Computed values

HgCdSSe (space group R3m, no. 160) | r²SCAN | volume 27.4 Å³/atom
Co$_3$PtN (space group Pm$\bar{3}$m, no. 221) | MACE-MPA-0 (machine-learned potential) | volume 10.6 Å³/atom
Rb$_2$SeCl$_4$I$_2$ (space group I4/m, no. 87) | MACE-MPA-0 (machine-learned potential) | volume 37.1 Å³/atom
Zr$_3$RuPt$_2$ (space group P4/mmm, no. 123) | r2SCAN+D3(BJ)+SOC | volume 18.0 Å³/atom
Cd$_2$HgBe$_2$S$_5$ (space group R3m, no. 160) | GGA-PBEsol | volume 20.3 Å³/atom
Ge$_2$Si$_7$C (space group R3m, no. 160) | optB86b-vdW | volume 18.9 Å³/atom
ScAlN2 (space group P4/mmm), at 1.5 GPa | GGA-PBEsol | volume 9.9 Å³/atom
Ag$_2$HgSnS$_2$Te$_2$ (space group Fmm2, no. 42) | r²SCAN | volume 29.1 Å³/atom
Cs$_4$PdPtH$_4$ (space group Cmmm, no. 65) | PET-OMat-S (machine-learned potential) | volume 28.0 Å³/atom
Fr$_2$CuAgS$_4$ (space group Amm2, no. 38) | HSE | volume 38.6 Å³/atom
Cs$_3$LaSc$_2$S$_6$ (space group Cm, no. 8) | DFT-LDA | volume 26.2 Å³/atom
MoSi2-type Au$_2$Al, -1% equibiaxial strain in (001) | EAM (force field) | volume 17.4 Å³/atom
Ag$_4$TiS$_4$ (space group I$\bar{4}$2m, no. 121) | HSE | volume 22.5 Å³/atom
Ti$_6$GaSn$_2$ (space group P$\bar{6}$2m, no. 189) | DFT-LDA | volume 17.2 Å³/atom
Ga$_4$BAs$_5$ (space group R3m, no. 160), -0.5% uniaxial strain parallel to [11$\bar{2}$0] | GGA-PBEsol | volume 20.8 Å³/atom
NaDyS2 (space group R-3m) | GGA-PBEsol | volume 22.0 Å³/atom
YZrZnCd (space group I4/mmm, no. 139) | N12 | volume 21.7 Å³/atom
K$_2$SrSnTe$_4$ (space group I$\bar{4}$2m, no. 121) | r²SCAN | volume 37.2 Å³/atom
Mg$_2$Au$_2$AlGa (space group P$\bar{4}$m2, no. 115) | r²SCAN | volume 19.8 Å³/atom
Rb$_4$KH$_5$ (space group R$\bar{3}$m, no. 166), -1% equibiaxial strain in (0001) | r²SCAN | volume 25.8 Å³/atom
Y$_2$PdAg (space group P4/mmm, no. 123) | r²SCAN | volume 22.6 Å³/atom
Ti$_2$NbPd (space group Fm$\bar{3}$m, no. 225) | AM05 | volume 15.6 Å³/atom
Al$_5$P$_2$As$_2$Bi (space group R3m, no. 160) | PET-OMAD-S (machine-learned potential) | volume 23.3 Å³/atom
Pt$_2$Ag$_3$ (space group R$\bar{3}$m, no. 166) | r2SCAN+rVV10 | volume 15.9 Å³/atom